DFT results

YIr3P (I4mm, tetragonal) | r2SCAN meta-GGA | width of hyperbolic range 0.00 eV